First-principles data

Within DFT (PBE), TaNb4CN4 (space group P3m1) (shear strain of +2.25% between the [11-20] and [0001] directions) is found to have a density of states within about 0.2 eV of the Fermi level of 0.308 states/eV per atom, an energy relative to the unstrained cell of 3.187 meV/atom and a shear stress of 4.105 GPa. Within DFT (PBEsol), IrSTe (space group Cm) is found to have a computed band gap of 0.00 eV. NiGeSTe (space group R3m) was studied in DFT (PBE), where its density of states within about 0.2 eV of the Fermi level equals 0.626 states/eV per atom and its mean Fermi velocity equals 6.417 10⁵ m/s. ordered GeS1.5Se0.5 (space group P3m1) (lattice parameters set to Sn2S3Se values) was studied in HSEsol (remark: doubtful: the step to a band edge, which was taken from another method's bands, may not hold here), where its computed band gap equals 0.77 eV. Within HSE06@PBE, RbAu3Se2 (space group P-3m1) is found to have a computed band gap of 2.31 eV. Within DFT (PBE), RbO4Cl (space group F-43m) (remark: without LO-TO splitting) is found to have a highest zone-center phonon of 1015 cm⁻¹. A sheet of Sn2Pt2S4Te3Se was studied in revPBE (remark: doubtful: the k-points may have missed a band edge, or a crossing of bands), where its electron affinity equals 4.48 eV. NbSnS2 (space group P63/mmc) (6 GPa) was studied in DFT-LDA, where its computed band gap equals 0.00 eV. Within DFT (PBE), rhodium monogermanide (space group Pm-3m) (shear strain of +2.25% between the [110] and [001] directions) is found to have a mean distance to the nearest neighbour of 2.641 Å, a shortest distance from Rh to its first shell of neighbours of 2.641 Å and a longest distance from Rh to its first shell of neighbours of 2.698 Å. Within DFT (PBEsol), NiAg3 (space group P4/mmm) (uniaxially strained by -1.5% along [110]) is found to have a lowest optical phonon at the zone centre (negative if imaginary) of 89.73 cm⁻¹. Within DFT (PBE), ordered Sr0.5Ca0.5HfO3 (space group Pmm2) is found to have a computed smallest direct gap of 3.975 eV. Within SCAN, an isolated sheet of ordered TlAl0.5Ga0.5SeTe (remark: doubtful) is found to have an ionization energy of 5.79 eV. Within DFT (PBEsol), cubic double perovskite barium magnesium tungstate is found to have a static dielectric constant of 21.4. Measurements on it find a static permittivity of 19 (complex perovskite, at microwave frequency). Within PET-OMAD-S+D3(BJ) (machine-learned potential), ordered W0.75Mo0.25Se2 (space group Pmm2) ((010) in-plane biaxial strain of +4.5%) is found to have a volume of 20.0 Å³ per atom. Na5AgF6 (space group P2/m) (uniaxially strained by +2.4% along [100]) was studied in PBE+D3, where its electron effective mass equals 0.70 electron masses. Within DFT (PBEsol), Hf2ZrO6 (space group P-3m1) (10 GPa) is found to have a lattice constant a of 3.529 Å, a lattice constant c of 8.645 Å, a density of 9.691 g/cm³, a mean distance to the nearest neighbour of 2.157 Å, a shortest distance from Zr to its first shell of neighbours of 2.164 Å and a longest distance from Zr to its first shell of neighbours of 2.172 Å.